Compound  System  Theory  Remark  Energy barrier for the molecule to penetrate the adlayer, relative to the gas phase [eV]
H<sub>2</sub> on CO/Mo(110) at a precoverage of 12.5 CO/nm²  slab cell with a surface area of 1.12 nm²  optB88-vdW//rev-vdW-DF2  a rough estimate, and no saddle  1.20